Simulation summary

| compound | symmetry | theory | remark | result |
|---|---|---|---|---|
| film of trigonal SrZn2As2(0001) on hexagonal InN(0001)A | - | r2SCAN+rVV10 | - | interface separation energy 2.06 J m-2; minimum distance across the interface d_min 2.01 angstrom |
| TaRh4Al5 | P4/mmm | r²SCAN | - | volume 14 Å³ per atom |
| film of tetragonal NbAs(101) on trigonal Pd3P2S8(0001) | - | r2SCAN+rVV10 | this method failed a lab check: work of separation | interface separation energy 1.79 J m-2 |
| cubic AlP(110) on cubic ZrOS(110) | - | r2SCAN+rVV10 with HSE06 band edges | - | valence band offset (AlP relative to ZrOS) 1.26 eV; conduction band offset (AlP relative to ZrOS) 0.0441 eV |
| film of orthorhombic PdSe2(001) on cubic InP(100) | - | r2SCAN+rVV10 | - | minimum distance across the interface d_min 2.40 angstrom; interfacial dipole shift -1.28 eV |
| Pmmn CuTe(001) on Cmc21 Bi2GeO5(110) | - | r2SCAN+rVV10 | this method failed a lab check: work of separation | interface separation energy 0.198 J m-2 |
| cubic InAs(110) on ferroelectric orthorhombic ZrO2(110) | - | r2SCAN+rVV10 with HSE06 band edges | - | valence band offset (InAs relative to ZrO2) 3.03 eV; conduction band offset (InAs relative to ZrO2) -2.18 eV |
| I41/amd YSi2(001) on F-43m ZnTe(100) | - | r2SCAN+rVV10 | this method failed a lab check: work of separation | interface separation energy 0.647 J m-2 |
| orthorhombic Sb2S3(100) on orthorhombic SnS(100) | - | r2SCAN+rVV10 with HSE06 band edges | - | valence band offset (Sb2S3 relative to SnS) -1.02 eV; conduction band offset (Sb2S3 relative to SnS) -0.465 eV |
| cubic Ar(111) on cubic BP(110) | - | r2SCAN+rVV10 with HSE06 band edges | - | valence band offset (Ar relative to BP) -4.96 eV; conduction band offset (Ar relative to BP) 3.51 eV |
| film of orthorhombic CaNb2O4(010) on cubic Rb2Te(111) | - | r2SCAN+rVV10 | - | interface separation energy 0.970 J m-2; minimum distance across the interface d_min 2.63 angstrom; interfacial dipole shift 1.36 eV |
| Ge/GaSb0.0625As0.9375 heterostructure on GaAs(110) | - | HSE06 + spin-orbit coupling | this method failed a lab check: barrier for electrons | conduction band offset (GaSb0.0625As0.9375 relative to Ge) -0.0283 eV |